Fe2As2N3Br3 in P1, on the lattice of Fe2P2N3Br3; DFT-LDA; total magnetic moment per atom: 0.00 Bohr magnetons per atom
wolframite-type NiMoO4 in P2/c, at 10 GPa; PBEsol+U; total magnetic moment per atom: 0.33 Bohr magnetons per atom
ZrNb₂VN₄ in P2/m, #10, ferromagnetic; HSE06 hybrid DFT; total magnetic moment per atom: 0.14 Bohr magnetons per atom
Gd2O3 in P63/mmc; LC-ωPBE; total magnetic moment per atom: 2.80 Bohr magnetons per atom
Y2Co5As2 in P4/mmm; HSEsol; total magnetic moment per atom: 0.64 Bohr magnetons per atom
scheelite-type samarium arsenate, ε_biax = -0.8% in the (001) plane; DFT (PBEsol); total magnetic moment per atom: 0.83 Bohr magnetons per atom
MnTiF6 in P-1, -2% biaxial strain in the (010) plane; DFT (PBEsol); total magnetic moment per atom: 0.00 Bohr magnetons per atom
FeCoAs in P6̄2m, #189; TM; total magnetic moment per atom: 0.71 Bohr magnetons per atom